Computed values

Task: estimate the PET-OMat-S (machine-learned potential) result for TaWMo4 (Cmmm).
Answer: volume 16.2 Å³/atom

Task: estimate the PET-MAD-S 1.6+D3(BJ) (machine-learned potential) result for KAsTe2 (R3m).
Answer: elastic constant C44 20.58 GPa, Poisson's ratio (Hill average) 0.277, longitudinal speed of sound in a polycrystal 3.396 km/s, transverse speed of sound in a polycrystal 1.885 km/s and elastic Debye temperature 197.8 K

Q: What does PBEsol give for SnHf$_{2}$N (R3m, no. 160)?
A: The resistivity times mean free path, ρλ (mean over directions) is 12.92 10⁻¹⁶ Ω m², the resistivity times mean free path, ρλ (in the basal plane) is 10.09 10⁻¹⁶ Ω m², the resistivity times mean free path, ρλ (along c) is 29.54 10⁻¹⁶ Ω m², the Poisson's ratio (Hill average) is 0.275, the longitudinal speed of sound in a polycrystal is 4.716 km/s and the transverse speed of sound in a polycrystal is 2.627 km/s.

Task: estimate the r²SCAN+D3(BJ) result for V$_{2}$Zr$_{2}$CN (P2/m, no. 10).
Answer: bulk modulus 186 GPa

Task: estimate the PBEsol+SOC result for AlCo$_{2}$Cr (Fm$\bar{3}$m, no. 225).
Answer: net moment 0.75 μB/atom
In the lab, it shows a saturation moment per atom of 0.388 μB (at 4.2 or 5 K).

Task: estimate the PBEsol+DMFT result for α′-FeCo ((111) in-plane biaxial strain of -3%).
Answer: largest lasting moment of a d shell in the paramagnet 2.306 μB and largest instantaneous moment of a d shell 2.611 μB

Q: What does PET-OMat-S (machine-learned potential) give for LiNbPtZn (F-43m)?
A: The shear modulus (Hill average) is 64.14 GPa, the Young's modulus (Hill average) is 167.4 GPa, the elastic constant C11 is 183.0 GPa, the elastic constant C12 is 123.4 GPa, the elastic constant C44 is 106.4 GPa and the Poisson's ratio (Hill average) is 0.305.

Task: estimate the r2SCAN result for TiIrPt (P63/mmc).
Answer: energy of formation -0.84 eV/atom

Task: estimate the HSE06 result for Au$_{2}$CuSb$_{2}$Sn (R3m, no. 160).
Answer: volume 23.2 Å³/atom

Q: What does G0W0+BSE give for H8PNF2 (F-43m)?
A: The binding energy of the lowest direct exciton is 1.318 eV, the energy of the lowest bright exciton is 7.234 eV and the refractive index at 589 nm with excitons is 1.701.

Task: estimate the optB88-vdW result for GaInB$_{2}$N$_{3}$Sb (Cm, no. 8).
Answer: density of states within about 0.2 eV of the Fermi level 0.177 states/eV per atom

Task: estimate the LDA result for Sn3O4 (P21/c).
Answer: volume 15.7 Å³/atom

Task: estimate the r2SCAN result for Y2RuNi (P4/mmm).
Answer: volume 19.4 Å³/atom

Task: estimate the PBEsol result for SnHgCl$_{6}$ (R$\bar{3}$, no. 148).
Answer: elastic Debye temperature 153.4 K

Q: What does PBEsol give for Fe$_{3}$WSi$_{2}$ (P4/mmm, no. 123) (remark: without LO-TO splitting)?
A: The top optical phonon is 450 cm-1.

Task: estimate the B1WC result for Sn$_{2}$TiS$_{3}$Se$_{3}$ (P3m1, no. 156).
Answer: calculated band gap 1.01 eV

Q: What does PET-MAD-S 1.6+D3(BJ) (machine-learned potential) give for YNaSeTe (R3m, no. 160)?
A: The shear modulus (Hill average) is 24.86 GPa, the Young's modulus (Hill average) is 60.90 GPa, the elastic constant C11 is 79.46 GPa, the elastic constant C12 is 19.31 GPa, the elastic constant C13 is 21.03 GPa and the elastic constant C33 is 54.65 GPa.

Task: estimate the TASK result for CaLiSeCl (R3m, no. 160) (remark: doubtful).
Answer: mean electron mass 3.44 m_e

Q: What does LDA give for Ga$_{6}$HfTi (P4/mmm, no. 123) (using the ScHfGa$_{6}$ cell parameters)?
A: The calculated band gap is 0.00 eV.

Q: What does PBEsol give for LiTi$_{2}$ (I4/mmm, no. 139)?
A: The lowest optical phonon at the zone centre (negative if imaginary) is 150.1 cm⁻¹.

Q: What does SOGGA give for VPbO$_{2}$H (P4/mmm, no. 123) (using the BaVO$_{2}$H cell parameters) (remark: without LO-TO splitting)?
A: The top optical phonon is 898 cm-1.

Task: estimate the PBEsol result for Au2TeS3 (Cc) (remark: doubtful).
Answer: mean electron mass 0.53 m_e

Task: estimate the MS0 result for Pt$_{5}$PdCo$_{2}$ (I4/mmm, no. 139) (-1.2% uniaxial deformation along [001]) (remark: doubtful: the run may have ended in a false, metastable or unconverged electronic or spin state).
Answer: net moment 0.63 μB/atom

Q: What does r2SCAN give for NbBiPb$_{2}$O$_{6}$ (P4/mmm, no. 123)?
A: The density is 8.878 g/cm³, the mean distance to the nearest neighbour is 2.234 Å, the lattice constant a is 4.239 Å, the lattice constant c is 8.453 Å and the mean distance from the Bi site to its 6 nearest neighbours is 2.183 Å.